Simulation summary

Ag-Au compound Ag₂Au (No. 71); r²SCAN; wavelength of the dip in R(λ): 420 nm; reflectance at the dip: 30 %
Y-Pd-Ag compound Y₂Pd₃Ag₄ (No. 12); r²SCAN; wavelength of the dip in R(λ): 610 nm; reflectance at the dip: 41 %
Au-Zn-In compound Au₄Zn₃In (No. 51); r²SCAN; wavelength of the dip in R(λ): 600 nm; reflectance at the dip: 75 %
Y4Pt3Zn (Imm2); r²SCAN; wavelength of the dip in R(λ): 480 nm; reflectance at the dip: 42 %
Mg-Ti-Zn compound Mg₄TiZn₅ (No. 123); r²SCAN; wavelength of the dip in R(λ): 420 nm; reflectance at the dip: 66 %
Ni-Zn compound NiZn₂ (No. 63); r²SCAN; wavelength of the dip in R(λ): 470 nm; reflectance at the dip: 44 %
Sr-Cu-In compound Sr₂Cu₂In (No. 65); r²SCAN; wavelength of the dip in R(λ): 460 nm; reflectance at the dip: 42 %
YRh₃Si₇ (yttrium rhodium silicide) (No. 167); r²SCAN; wavelength of the dip in R(λ): 630 nm; reflectance at the dip: 47 %
La₃Ni₂Rh₂Si₄ (lanthanum nickel rhodium silicide) (No. 71); r²SCAN; wavelength of the dip in R(λ): 550 nm; reflectance at the dip: 42 %
La-Rh-Cu-Ga compound La₂Rh₄CuGa₃ (No. 115); r²SCAN; wavelength of the dip in R(λ): 440 nm; reflectance at the dip: 50 %
AgZn2Al (Pmmm); r²SCAN; wavelength of the dip in R(λ): 440 nm; reflectance at the dip: 71 %
LaRh3Ga2 (P6/mmm); r²SCAN; wavelength of the dip in R(λ): 410 nm; reflectance at the dip: 44 %
Ca-Au-Bi compound CaAu₂Bi (No. 38); r²SCAN; wavelength of the dip in R(λ): 720 nm; reflectance at the dip: 57 %
Ba₄YNb₃O₁₂ (barium yttrium niobium oxide) (No. 229); r²SCAN; wavelength of the dip in R(λ): 720 nm; reflectance at the dip: 2 %
NiTeF2 (R-3m); r²SCAN+U+rVV10; wavelength of the dip in R(λ): 570 nm; reflectance at the dip: 27 %
Sc-Ru-Sn compound Sc₂Ru₃Sn (No. 164); r²SCAN; wavelength of the dip in R(λ): 420 nm; reflectance at the dip: 41 %
Ca₂ZrRh₄As₃ (calcium zirconium rhodium arsenide) (No. 115); r²SCAN; wavelength of the dip in R(λ): 740 nm; reflectance at the dip: 42 %
Sc-Ir-Ag compound Sc₆IrAg₅ (No. 65); r²SCAN; wavelength of the dip in R(λ): 490 nm; reflectance at the dip: 31 %
Ti₃AgN (titanium silver nitride) (No. 221); r²SCAN; wavelength of the dip in R(λ): 450 nm; reflectance at the dip: 45 %
Ti-Ta-Pt compound Ti₂Ta₂Pt (No. 139); r²SCAN; wavelength of the dip in R(λ): 400 nm; reflectance at the dip: 44 %
Ba-Ag-Zn compound Ba₃AgZn₂ (No. 123); r²SCAN; wavelength of the dip in R(λ): 630 nm; reflectance at the dip: 42 %
MnNiRuGe (manganese nickel ruthenium germanide) (No. 216); r²SCAN; wavelength of the dip in R(λ): 390 nm; reflectance at the dip: 42 %
Fr₃TlAs (francium thallium arsenide) (No. 63); r²SCAN+rVV10; wavelength of the dip in R(λ): 580 nm; reflectance at the dip: 25 %
Ti₄CuAlC₂ (titanium copper aluminum carbide) (No. 187); r²SCAN; wavelength of the dip in R(λ): 610 nm; reflectance at the dip: 42 %
Ba-Sr-In-Al compound Ba₂Sr₃InAl₅ (No. 187); r²SCAN; wavelength of the dip in R(λ): 440 nm; reflectance at the dip: 47 %
Zr-Cu-Au-Al compound ZrCuAuAl (No. 186); r²SCAN; wavelength of the dip in R(λ): 650 nm; reflectance at the dip: 47 %
NaTl-type LiGa; r²SCAN; wavelength of the dip in R(λ): 610 nm; reflectance at the dip: 54 %
Mg-Nb-Pd compound MgNb₂Pd₉ (No. 123); r²SCAN; wavelength of the dip in R(λ): 460 nm; reflectance at the dip: 59 %
Sr-Rh-Ga compound Sr₆RhGa₂ (No. 189); r²SCAN; wavelength of the dip in R(λ): 410 nm; reflectance at the dip: 36 %
CaAg₂Ge₂ (calcium silver germanide) (No. 129); r²SCAN; wavelength of the dip in R(λ): 500 nm; reflectance at the dip: 37 %
Ta₂FeCoRh₂Zn₂ (No. 115); r²SCAN; wavelength of the dip in R(λ): 720 nm; reflectance at the dip: 49 %
Ru₃IrO₈ (ruthenium iridium oxide) (No. 71); r²SCAN; wavelength of the dip in R(λ): 500 nm; reflectance at the dip: 14 %